Task: estimate the r2SCAN result for LaMn6Ge6 [Immm].
Answer: average partial charge on lanthanum by Bader partitioning 1.37 e, average partial charge on manganese by Bader partitioning 0.45 e and average partial charge on germanium by Bader partitioning -0.68 e

Q: What does r2SCAN give for YbNiGa4 [Cmcm]?
A: The formation energy from the elements is -0.53 eV/atom.

Task: estimate the HSE06 result for Ba2NiPdSb2 [P-6m2].
Answer: highest Ni on-site moment magnitude within atom-centered spheres 0.44 Bohr magnetons

Q: What does r2SCAN+rVV10 give for Al2TeSeCl2 [Cm]?
A: The VB1–VB2 splitting is 0.14 eV.

Task: estimate the r2SCAN result for BaAg2P2 [I4/mmm].
Answer: unscreened free-carrier plasma energy ħω_p 2.10 eV, smallest principal Drude plasma energy ħω_p 1.99 eV, energy of the lowest-lying plasmon 12.53 eV, solar absorptance of an opaque sample 62 %, daylight transmittance of a 10 nm film 38 % and width of the energy range where the principal components of Re ε differ in sign 0.00 eV

Q: What does r2SCAN give for MgTa4Rh5 [P4/mmm]?
A: The partial DOS of Ta 5d states at EF per eV and Ta atom is 1.10 and the partial DOS of Rh 4d states at EF per eV and Rh atom is 0.47.

Q: What does r2SCAN+U give for Zn2VO4 [C2/m]?
A: The net spin moment is 0.14 μB/atom.

Task: estimate the r2SCAN result for lutetium tungstate (Lu2W3O12) [Pbcn].
Answer: calculated minimum vertical gap between the valence and conduction bands 5.13 eV and calculated E_gap with SO coupling 4.89 eV